DFT results

Pd6Se7Cl (space group Pm), far pair | DFT (r2SCAN) | lattice constant a: 7.508 Å | lattice constant b: 7.394 Å | lattice constant c: 10.59 Å | shortest distance between the two Cl atoms: 6.462 Å
tetragonal AlIn$_2$PSb$_2$ (space group I$\bar{4}$m2, No. 119) | hybrid DFT (HSE06) | theoretical widest gap near the Fermi level: 0.869 eV | theoretical gap between filled and empty levels: 0.869 eV
Ta2RuN3 (space group P-62m), (10-10) surface, 17.7 Å film | optB88-vdW | work function: 5.02 eV
orthorhombic As$_2$La$_3$P (space group Immm, No. 71) | DFT-PBEsol | volume: 27.9 Å³/atom
AuCu2Sn3 (space group P63/mmc), neutral Au vacancy, 36-atom cell | DFT-PBEsol | density of states within about 0.4 eV of the Fermi level: 0.350 states/eV per atom
(11$\bar{2}$0)-oriented rhombohedral KRhTe$_2$ surface (space group R3m, No. 160), film 4.1 angstroms in thickness | DFT-PBEsol | mean distance to the nearest neighbour: 2.760 Å | distance between the film's outermost nuclei: 2.836 Å | shortest distance between two atoms: 2.533 Å
triclinic ordered Hf$_{1.25}$Zr$_{0.25}$Ti$_{0.5}$N (space group P1, No. 1) | WC | density of states within about 0.4 eV of the Fermi level: 0.476 states/eV per atom
Y2IrNi3As4 (space group P-4m2), Pb substituting for As (site 1 of 3), 1 in 16 | DFT (r2SCAN) | substitution energy: 1.95 eV
tetragonal IrNiY$_2$ (space group P4/mmm, No. 123), $\mathrm{Co_{Ni}}$ center, substitution level 1/8 | DFT (r2SCAN) | density of states within about 0.4 eV of the Fermi level: 0.530 states/eV per atom
β-Gd$_2$Mo$_3$O$_{12}$ (space group P$\bar{4}$2$_1$m, No. 113), $\mathrm{S_{O}}$ center (site 3 of 4), substitution level 1/24 | RS-DDH | theoretical widest gap near the Fermi level: 4.774 eV | theoretical gap between filled and empty levels: 4.774 eV | net spin moment of the cell: 28 μB | largest spin moment on one atom: 6.929 μB
GeInS$_3$, neutral $\mathrm{Vac_{In}}$ center in a sheet, 30 atoms per supercell | DFT (r2SCAN) (remark: doubtful) | work function: 5.60 eV
(100)-oriented monoclinic Fe$_2$NiPd$_3$ surface (space group C2/m, No. 12), film 11.8 angstroms in thickness | PET-OMat-S (machine-learned potential) | surface energy: 1.80 J/m2
Al$_5$RhRu$_4$, (110) slab, approximately 9 Å thick, {310} in cubic notation, with gallium replacing the outermost aluminum | DFT-PBEsol | mean distance to the nearest neighbour: 2.520 Å | height between the outermost atoms: 8.253 Å | distance from a replaced site to the nearest atom of the rest of the film: 2.477 Å
Si4C (space group I41/amd) | DFT (LDA) | density of states within about 0.2 eV of the Fermi level: 0.098 states/eV per atom
(11$\bar{2}$0)-oriented trigonal CaCu$_2$MgP$_2$ surface (space group P$\bar{3}$m1, No. 164), film 7.9 angstroms in thickness | DFT (r2SCAN) | electron affinity: 3.08 eV
YZrN2 (space group R-3m), (11-20) surface, 13.2 Å film | WC (remark: doubtful: it includes the strain energy of another functional's geometry) | surface energy: 2.61 J/m2
hexagonal NiScTi (space group P$\bar{6}$2m, No. 189) | PBEsol+SOC | density of states within about 0.2 eV of the Fermi level: 0.753 states/eV per atom
(010)-oriented monoclinic Ga$_2$Pd$_6$Sc surface (space group C2/m, No. 12), film 4.5 angstroms in thickness | DFT-PBEsol | surface energy: 1.30 J/m2
(100)-oriented β-NOTa surface (space group P2$_1$/c, No. 14), film 14.7 angstroms in thickness | WC (remark: doubtful: it includes the strain energy of another functional's geometry) | surface energy: 1.51 J/m2
La3Ni2Ge2 (space group Immm), (010) surface, 8.6 Å film | hybrid DFT (HSE06) | theoretical band gap: 0.00 eV
orthorhombic Al$_6$AsSb$_5$ (space group Pmm2, No. 25), $\mathrm{Mg_{Al}}$ center (site 2 of 4), substitution level 1/24 | DFT (r2SCAN) | lattice constant a: 4.301 Å | lattice constant b: 13.01 Å | lattice constant c: 6.092 Å | mean distance from the doped site to its 4 nearest neighbours: 2.755 Å | change in volume per atom: 0.480 %
trigonal F$_6$LiSrZn (space group P312, No. 149) | DFT-PBEsol | density of states within about 0.2 eV of the Fermi level: 1.045 states/eV per atom | shear modulus (Hill average): 21.14 GPa | Young's modulus (Hill average): 56.44 GPa | elastic constant C11: 81.16 GPa | elastic constant C12: 44.71 GPa | elastic constant C13: 44.39 GPa
monoclinic CdCl$_2$O$_2$Pb$_2$ (space group C2/m, No. 12), two-dimensional (2D) nanosheet, 2 layers thick | optB88-vdW | electron affinity: 3.27 eV
Ti4AuInC2 (space group P-6m2), Pb substituting for In, 1 in 4 | DFT (r2SCAN) | density of states within about 0.4 eV of the Fermi level: 0.556 states/eV per atom
tetragonal Ge$_3$Ir$_4$ScSr$_2$ (space group P$\bar{4}$m2, No. 115) | DFT (r2SCAN) | lattice constant a: 4.211 Å | lattice constant c: 10.91 Å
tetragonal Hf$_2$OZr$_2$ (space group P4/mmm, No. 123) | DFT (r2SCAN) | lattice constant a: 4.560 Å | lattice constant c: 4.443 Å
orthorhombic Ge$_2$MgSrZn (space group F222, No. 22) | vdW-DF-C09 | density of states within about 0.4 eV of the Fermi level: 0.316 states/eV per atom
trigonal ordered Sn$_{0.25}$Ge$_{0.3125}$Si$_{0.4375}$ (space group P3m1, No. 156) | LDA (VWN) | theoretical gap between filled and empty levels: 0.000 eV
trigonal ordered In$_{0.25}$Al$_{0.75}$As$_{0.75}$Sb$_{0.25}$ (space group P3m1, No. 156), neutral $\mathrm{Sb_{As}}$ center (next to 4 Al), 32-atom host supercell, chemical potentials taken from the elemental phases | DFT-PBEsol | formation energy: 0.61 eV
monoclinic Cu$_2$SnTe$_3$ (space group Cm, No. 8), $\mathrm{Ag_{Cu}}$ center, substitution level 1/10 | hybrid DFT (HSE06) (remark: doubtful: it includes the strain energy of another functional's geometry) | substitution energy: 0.14 eV
tetragonal NiTi$_2$W (space group P4/mmm, No. 123), neutral $\mathrm{Vac_{W}}$ center, 32 atoms per supercell | mTASK | density of states within about 0.4 eV of the Fermi level: 0.848 states/eV per atom
(311)-oriented cubic CrIr$_3$ surface (space group Pm$\bar{3}$m, No. 221), film 6.8 angstroms in thickness | DFT (r2SCAN) | mean distance to the nearest neighbour: 2.586 Å | distance between the film's outermost nuclei: 5.505 Å | shortest distance between two atoms: 2.555 Å